MACE-MPA-0 (machine-learned potential) predicts that cubic mercury(II) phosphide (Hg3P2) (Ia-3, no. 206) has a G_VRH of 7.44 GPa, a VRH Young's modulus of 20.83 GPa, a C11 of 41.63 GPa, a C12 of 31.17 GPa, a C44 of 9.43 GPa and a ν_VRH of 0.400.
PET-OMat-S (machine-learned potential) predicts that trigonal Cd3S2Te (P3m1, no. 156) has a G_VRH of 14.07 GPa, a VRH Young's modulus of 38.21 GPa, a C11 of 67.58 GPa, a C12 of 33.29 GPa, a C13 of 30.98 GPa and a C33 of 77.99 GPa.
PET-OMat-S+D3(BJ) (machine-learned potential) predicts that monoclinic In5N2As3 (C2, no. 5) has a G_VRH of 31.68 GPa, a VRH Young's modulus of 83.14 GPa, a ν_VRH of 0.312, an empirically predicted hardness HV of 4.784 GPa, a longitudinal sound speed in the polycrystalline material of 4.354 km s⁻¹ and a polycrystalline shear wave velocity of 2.276 km s⁻¹.
PBEsol predicts that B4PAsSb2 (P3m1) has a G_VRH of 105.5 GPa, a VRH Young's modulus of 246.8 GPa, a C11 of 276.0 GPa, a C12 of 54.74 GPa and a C13 of 31.43 GPa.
PBE gives cubic zirconia (ZrO2) (Fm-3m, no. 225) a G_VRH of 116.3 GPa, a VRH Young's modulus of 300.1 GPa, a C11 of 529.9 GPa, a C12 of 92.82 GPa and a C44 of 74.11 GPa. As measured, ZrO2 (Fm-3m) has a Young's modulus of 200 GPa (cubic, ceramic, 293 K), a C11 of 410 GPa (cubic, single crystal, Y2O3-stabilised, 4-20 wt% Y2O3), a C12 of 110 GPa (cubic, single crystal) and a C44 of 60 GPa (cubic, single crystal, Y2O3-stabilised, 4-20 wt% Y2O3). As measured, ZrO2 (baddeleyite, P21/c) has a shear modulus of 97 GPa.
MACE-MPA-0 (machine-learned potential) gives trigonal In2GaSb3 (P3m1, no. 156) a G_VRH of 19.48 GPa, a VRH Young's modulus of 50.80 GPa, a C11 of 74.72 GPa, a C12 of 29.58 GPa, a C13 of 24.42 GPa and a C33 of 82.21 GPa.
MACE-MPA-0 (machine-learned potential) predicts that tetragonal Sr3Nb2SnO9 (P4/mmm, no. 123) has a G_VRH of 74.36 GPa, a VRH Young's modulus of 190.7 GPa, a C11 of 288.7 GPa, a C12 of 69.00 GPa, a C13 of 77.25 GPa and a C33 of 287.5 GPa.
PET-OMat-S (machine-learned potential) predicts that VCo4Ni3Si4 (Pm) has a G_VRH of 65.61 GPa and a VRH Young's modulus of 177.5 GPa.
SevenNet-l3i5 (machine-learned potential) gives fcc palladium a G_VRH of 53.12 GPa, a VRH Young's modulus of 144.0 GPa, a C11 of 203.9 GPa, a C12 of 147.2 GPa and a C44 of 80.79 GPa. When it is measured, the shear modulus is 43 GPa (polycrystal, 298 K, coarse-grained, ultrasonic), the Young's modulus is 117 GPa (cold worked), the C11 is 227 GPa (fcc, 300 K), the C12 is 174.15 GPa (single crystal, 220 K) and the C44 is 71.37 GPa (single crystal, 293 K, ultrasonic).
PBE predicts that Zr2N2O (I4/mmm) has a G_VRH of 38.85 GPa, a VRH Young's modulus of 107.2 GPa, a max. Γ phonon freq. (computed cell) of 800.7 1/cm, a ν_VRH of 0.380, a longitudinal sound speed in the polycrystalline material of 6.919 km s⁻¹ and a polycrystalline shear wave velocity of 3.048 km s⁻¹.
PET-OMAD-S (machine-learned potential) predicts that monoclinic ordered Ga0.5Al0.5Sb (Cm, no. 8) has a G_VRH of 26.45 GPa, a VRH Young's modulus of 68.68 GPa, a ν_VRH of 0.298, a longitudinal sound speed in the polycrystalline material of 3.857 km s⁻¹, a polycrystalline shear wave velocity of 2.068 km s⁻¹ and an elastic Debye temperature θD of 242.4 K.
PET-OMat-S (machine-learned potential) predicts that rhombohedral LiBiS2 (R-3m, no. 166) has a G_VRH of 22.75 GPa, a VRH Young's modulus of 58.09 GPa, a C11 of 86.32 GPa, a C12 of 31.43 GPa, a C13 of 23.65 GPa and a C33 of 65.50 GPa.
PET-OMat-S (machine-learned potential) predicts that TaRe2 (I4/mmm) has a G_VRH of 133.7 GPa, a VRH Young's modulus of 347.6 GPa, a C11 of 454.4 GPa, a C12 of 213.4 GPa, a C13 of 204.8 GPa and a C33 of 453.4 GPa.
PET-OMat-S (machine-learned potential) predicts that trigonal HgZn5S6 (P3m1, no. 156) has a G_VRH of 30.02 GPa, a VRH Young's modulus of 78.08 GPa, a C11 of 104.1 GPa, a C12 of 47.54 GPa, a C13 of 39.19 GPa and a C33 of 127.7 GPa.
PET-MAD-S 1.6 (machine-learned potential) gives tetragonal ordered Sn0.0625Ge0.0625Si0.875 (P-42m, no. 111) a G_VRH of 50.55 GPa, a VRH Young's modulus of 125.7 GPa, a C11 of 131.1 GPa, a C12 of 56.73 GPa, a C13 of 57.06 GPa and a C33 of 130.7 GPa.
PET-MAD-S 1.6 (machine-learned potential) predicts that monoclinic Sn3GeSi2N8 (Pm, no. 6) has a G_VRH of 55.34 GPa and a VRH Young's modulus of 142.2 GPa.
PET-MAD-S 1.6 (machine-learned potential) gives atokite (Pd3Sn) a G_VRH of 53.89 GPa, a VRH Young's modulus of 142.6 GPa, a C11 of 188.1 GPa, a C12 of 107.2 GPa, a C44 of 65.29 GPa and a ν_VRH of 0.323.
PBEsol predicts that cubic lead titanate (PbTiO3) (Pm-3m, no. 221) (cell parameters taken from PbZrO3) has a G_VRH of 56.03 GPa, a VRH Young's modulus of 138.1 GPa, a C11 of 129.3 GPa, a C12 of 64.18 GPa and a C44 of 80.60 GPa. Experiment gives unstrained PbTiO3 (P4mm) a Young's modulus of 81 GPa (298 K). Experiment gives unstrained PbTiO3 (cubic paraelectric, Pm-3m) a C11 of 234 GPa (783 K) and a C44 of 62 GPa (783 K).
SevenNet-l3i5 (machine-learned potential) gives CdZn3Te4 (P-43m) a G_VRH of 17.28 GPa, a VRH Young's modulus of 45.56 GPa, a C11 of 54.95 GPa, a C12 of 35.26 GPa, a C44 of 25.17 GPa and a ν_VRH of 0.319.
MACE-MPA-0 (machine-learned potential) predicts that trigonal HfTi3Nb2N6 (P3m1, no. 156) has a G_VRH of 130.7 GPa, a VRH Young's modulus of 338.7 GPa, a C11 of 446.3 GPa, a C12 of 171.1 GPa, a C13 of 215.3 GPa and a C33 of 394.7 GPa.
MACE-MPA-0 (machine-learned potential) predicts that cubic perovskite yttrium orthoaluminate has a G_VRH of 128.1 GPa, a VRH Young's modulus of 314.0 GPa, a C11 of 346.2 GPa, a C12 of 113.6 GPa and a C44 of 136.5 GPa.
PET-OMAD-S (machine-learned potential) gives cubic IrCu (Pm-3m, no. 221) a G_VRH of 58.15 GPa, a VRH Young's modulus of 161.8 GPa, an energy relative to the P-1 phase of -139.3 meV atom⁻¹ and a ν_VRH of 0.391.
PET-MAD-S 1.6 (machine-learned potential) predicts that rock-salt LaSb (Fm-3m) has a G_VRH of 29.90 GPa, a VRH Young's modulus of 73.95 GPa, a C11 of 116.0 GPa, a C12 of 12.21 GPa and a C44 of 20.31 GPa.
PBEsol predicts that rhombohedral NaSbTe2 (R-3m, no. 166) has a G_VRH of 17.57 GPa, a VRH Young's modulus of 44.35 GPa, an energy relative to the P3m1 phase of -166.1 meV atom⁻¹, a ν_VRH of 0.262 and a longitudinal sound speed in the polycrystalline material of 3.183 km s⁻¹.
PET-OMat-S+D3(BJ) (machine-learned potential) gives monoclinic Mg4SSeTe2 (Pm, no. 6) a G_VRH of 12.13 GPa, a VRH Young's modulus of 33.29 GPa, a ν_VRH of 0.372, a longitudinal sound speed in the polycrystalline material of 4.173 km s⁻¹, a polycrystalline shear wave velocity of 1.885 km s⁻¹ and an elastic Debye temperature θD of 208.0 K.
SevenNet-0 (machine-learned potential) predicts that rhombohedral RuRhNi2Al4 (R-3m, no. 166) has a G_VRH of 37.66 GPa, a VRH Young's modulus of 105.6 GPa, a C11 of 246.3 GPa, a C12 of 151.9 GPa, a C13 of 139.3 GPa and a C33 of 269.2 GPa.
SevenNet-l3i5 (machine-learned potential) gives hexagonal IrPd3 (P-6m2, no. 187) a G_VRH of 63.30 GPa, a VRH Young's modulus of 171.7 GPa, a C11 of 298.5 GPa, a C12 of 173.6 GPa, a C13 of 131.2 GPa and a C33 of 318.8 GPa.
SevenNet-0+D3(BJ) (machine-learned potential) predicts that trigonal K3NaTe2O8 (P-3m1, no. 164) has a G_VRH of 12.77 GPa, a VRH Young's modulus of 33.74 GPa, a C11 of 51.87 GPa, a C12 of 21.88 GPa, a C13 of 13.20 GPa and a C33 of 85.22 GPa.
PET-OMAD-S (machine-learned potential) predicts that orthorhombic TiWAl4 (Amm2, no. 38) has a G_VRH of 76.15 GPa and a VRH Young's modulus of 189.4 GPa.
PBE predicts that elpasolite Cs2LiLaI6 has a G_VRH of 5.56 GPa, a VRH Young's modulus of 14.50 GPa, a C11 of 19.10 GPa, a C12 of 9.07 GPa and a C44 of 5.95 GPa.
PET-OMat-S (machine-learned potential) predicts that tetragonal Mn5CdSe (P4/mmm, no. 123) has a G_VRH of 28.42 GPa, a VRH Young's modulus of 69.65 GPa, a C11 of 68.54 GPa, a C12 of 43.73 GPa, a C13 of 26.14 GPa and a C33 of 57.57 GPa.
MACE-MPA-0 (machine-learned potential) gives cubic Sc3LaB (Pm-3m, no. 221) a G_VRH of 35.65 GPa, a VRH Young's modulus of 87.71 GPa, a C11 of 105.3 GPa, a C12 of 28.59 GPa and a C44 of 33.97 GPa.